Calculated properties

Task: estimate the optB88-vdW//rev-vdW-DF2 result for the reaction NH₃* + Cl* → NH₂* + HCl* on Si-terminated NiSi₂(111) (remark: not checked against measurements).
Answer: ΔrE for separately adsorbed species 1.07 eV

Task: estimate the PBE0-D3(BJ)/SMD//B3LYP-D4 with no outer waters result for [Cu(NH₃)₃(H₂O)₂]²⁺ + NH₃ = [Cu(NH₃)₄(H₂O)₂]²⁺ (aqueous) (remark: the same calculation in ωB97M-V/SMD missed its lab check; the method's mean absolute error on like measurements is 8.8 log units).
Answer: lg K for complex formation at 25 °C 5.0

Q: What does LAK on r2SCAN geometries give for an O atom (bonded to 2 Ga and 1 Zn; 3.42 Å from the defect) at interstitial H (charge -1; as H on metal; nearest metals Ga at 1.6 Å, Zn at 1.9 Å, Ga at 2.5 Å, Zn at 3.2 Å and Zn at 3.5 Å) in amorphous In-Ga-Zn-O (In:Ga:Zn = 1:3:6) (remark: such values missed their lab check; a learned potential made the glass; usually not the lowest form at this charge)?
A: The oxygen-17 quadrupolar coupling C_Q is 4.83 MHz.

Task: estimate the HSE06 on r2SCAN+rVV10 geometries result for Ti-site co-substituted α-PbO₂-type TiO₂ (1 B + 1 Ta, 8-f.u. cell) (minimum-energy configuration among those examined, at zero applied stress) (remark: the same calculation in r2SCAN+rVV10 missed its lab check; these methods wrongly put other TiO2 phases below rutile; the α-PbO2-type cell's phonons weren't tested).
Answer: E − E_rutile 18.5 meV per formula unit

Task: estimate the rev-vdW-DF2 result for the decomposition of adsorbed Ru(acac)2 to adsorbed Ru(acac) and adsorbed acetylacetonate on Ru(10-11) (acac: acetylacetonate) (remark: this method puts whole depositions too far uphill; close to its periodic image, so may depend on the cell's size).
Answer: ΔrE for separately adsorbed species -0.66 eV

Task: estimate the CCSD(T)//ωB97X-D3(BJ) result for the gas-phase dissociative ionization e⁻ + GaFI2 → GaI2 + F⁺ + 2 e⁻ (remark: not checked against measurements).
Answer: thermochemical threshold at 0 K 22.46 eV

Task: estimate the r2SCAN+rVV10 result for the reaction Si-CH3 + HCl → Si-Cl + CH4 of one molecule with one Si-CH3 bond in organosilicate glass (SiCOH) with one methyl group to three Si (modelled as Si30C10O55H30) (at one 1.83 Å bond picked as typical, with the attacked Si bonded to 3 O and 1 C, and the leaving C to 3 H and 1 Si at angles of 109°, 111° and 112° to the bond, at the transition state) (remark: the glass is a bond-switching model).
Answer: partial-Hessian imaginary frequency (remaining host atoms fixed) 237 cm⁻¹, Si(attacked)–C(leaving) distance 2.20 Å, distance between the attacked Si and the Cl of the molecule 2.65 Å, Cl–H distance (Cl from the molecule, H the transferred atom) 1.89 Å and C(leaving)–H(transferred) distance 1.20 Å

Q: What does transition-state theory on HSE06-D3(BJ)//r2SCAN+rVV10 give for the reaction HfCp(NMe2)3 → Hf(C5H5)(NMe2)2* + NMe2* (HfCp(NMe2)3 = (cyclopentadienyl)tris(dimethylamido)hafnium) on a-TiO₂ slab with 4.1 surface OH per nm² (1.46 nm² supercell, gas pressure 10 Pa) (remark: r2SCAN+rVV10 missed its lab check on sticking probabilities; a higher saddle may lie on the way; one patch of a glass that a learned potential made; the adsorbed molecule has a nearly broken bond; the product can fall back, so it assumes a further step that takes 1 s; with estimated vibrations)?
A: The log10 of the net turnover frequency in s⁻¹ at 150 °C, neglecting competing reactions is 3.2, the log10 of the net turnover frequency in s⁻¹ at 250 °C, neglecting competing reactions is 2.0, the log10 of the net turnover frequency in s⁻¹ at 350 °C, neglecting competing reactions is -1.1 and the log10 of the net turnover frequency in s⁻¹ at 450 °C, neglecting competing reactions is -3.4.

Q: What does HSE06 on r2SCAN geometries give for a Zn atom (bonded to 5 O at 1.94 to 2.13 Å) in amorphous In-Ga-Zn-O (In:Ga:Zn = 1:2:1) (melt-quench model no. 2, without defects) (remark: such values missed their lab check; a learned potential made the glass)?
A: The C_Q (e²qQ/h) of ⁶⁷Zn is 22.4 MHz.

Q: What does HSE06 give for a C(O) center in alpha-quartz silica (P3₂21) (M_tot = 0 μ_B at q = +2, M_tot = 1 μ_B at q = +1) (remark: one charge is never the lowest (negative U))?
A: The generalized coordinate change ΔQ, charge states +2/+1 is 1.69 amu^½ Å and the largest atomic displacement between the +2 and +1 charge states is 0.14 Å.

Q: What does HSE06 on r2SCAN geometries give for an O atom (bonded to 3 In; 2.83 Å from the defect) at an O vacancy (charge +2; the missing O was bonded to 3 In; nearest metals In at 2.4 Å, In at 2.6 Å, In at 2.8 Å, In at 3.8 Å and In at 3.9 Å) in In₂O₃ in the amorphous state (remark: such values missed their lab check; a learned potential made the glass)?
A: The oxygen-17 quadrupolar coupling C_Q is 5.73 MHz.

Task: estimate the ωB97X-D3(BJ) result for gaseous TaCl4I⁻ (doublet, anion of: tetrachloroiodotantalum).
Answer: largest Cl–Ta–I bond angle 179 degrees

Task: estimate the r²SCAN result for a Wᵢ center in cubic boron nitride.
Answer: nearest-neighbour W–N distance, charge state +3 1.85 Å, nearest-neighbour W–N distance, charge state +2 1.88 Å, nearest-neighbour W–B distance, charge state +1 1.89 Å, nearest-neighbour W–B distance, charge state 0 1.90 Å and nearest-neighbour W–B distance, charge state -2 1.89 Å

Task: estimate the HSE06 on r2SCAN geometries result for an O atom (bonded to 2 In and 1 Ga; 3.54 Å from the defect) at interstitial H (charge -1; as H on metal; nearest metals Ga at 1.8 Å, In at 1.9 Å, In at 2.7 Å, Ga at 2.9 Å and Ga at 3.4 Å) in In-Ga-O in the amorphous phase (In:Ga at. ratio 1:2) (remark: such values missed their lab check; a learned potential made the glass; usually not the lowest form at this charge).
Answer: oxygen-17 quadrupolar coupling C_Q 5.78 MHz

Task: estimate the HSE06 result for interstitial H near the interface of monoclinic HfO2(001) on amorphous SiO2 (1.6 Å into the amorphous SiO2 from interface 1, bonded to 1 O at charge +1, bonded to 1 Si at charge -1) (remark: one site in one model; includes a wider rearrangement of the stack; the H stays a proton, with its electrons on the stack's own atoms; this method missed its lab check).
Answer: effective correlation energy U for defect charge q = 0 -2.31 eV

Task: estimate the r2SCAN+rVV10 result for antipolar orthorhombic (Pbca) HfO2 with Al on 6.25% of the cation sites, Ti on 3.12% of the cation sites and compensating vacancies on 1.56% of the O sites (stress-free, one quasi-random Hf29Al2TiO63 cell).
Answer: effective CN of Al 5.7, average bond distance of Al to its bonded neighbors 1.968 Å, effective CN of Hf 6.7, average bond distance of Hf to its bonded neighbors 2.126 Å, effective CN of Ti 5.2 and average bond distance of Ti to its bonded neighbors 1.960 Å